Simulation summary

PET-OMat-S (machine-learned potential) run on InAl₄As₃Sb₂ [C2, no. 5] finished: lowest q = 0 optical phonon frequency ν_opt (minus sign if imaginary) = 68.85 1/cm
r2SCAN run on Hf2Rh2In [P4/mbm], (100) surface, 11.3 Å film (remark: doubtful) finished: density of electronic states g(E) within roughly 0.2 eV on either side of the Fermi level = 0.475 states/eV per atom
HSE06 run on YPdAl₅ [P4/mmm, no. 123], neutral Pd monovacancy (VPd), supercell size: 28 atoms, reference: pure elements (remark: doubtful: it includes the strain energy of another functional's geometry) finished: E_form = 3.56 eV
PBEsol run on RuCrP₂(010) slab [Pmc2₁, no. 26], 12.2 Å thick film finished: work function = 4.28 eV
PBEsol run on TiCoAl(100) slab [Cmcm, no. 63], 7.7 Å thick film finished: work function = 4.10 eV
HSE06 run on Na₂ScO₆I(112̄0) slab [R3̄, no. 148], 5.5 Å thick film finished: computed band-gap energy = 3.22 eV
LDA run on Y6SbTe3S2 [C2/m], neutral Y vacancy (site 1 of 2), 36-atom cell, from the pure elements (remark: doubtful: it includes the strain energy of another functional's geometry) finished: E_form = 1.88 eV
r2SCAN run on Ta2Mo3 [R-3m], (0001) surface, 9.3 Å film finished: γ_surf = 3.67 J/m²
MS1 run on MgSc₄In₃ [Pmma, no. 51], neutral In monovacancy (VIn) (site 3 of 3), supercell size: 32 atoms, reference: pure elements (remark: doubtful: it includes the strain energy of another functional's geometry) finished: E_form = 2.11 eV
HSE06 run on TaV₂W₃ [P4/mmm, no. 123], neutral C interstitial (Cᵢ), supercell size: 24 atoms, reference: pure elements (remark: doubtful: it includes the strain energy of another functional's geometry) finished: E_form = -0.82 eV
SCAN run on SrCaLaFe3O9 [P3m1] finished: magnetization M = 0.79 Bohr magnetons per atom
r2SCAN+SOC run on WMoSi₂(110) slab [P4mm, no. 99], 13.4 Å thick film finished: γ_surf = 2.33 J/m²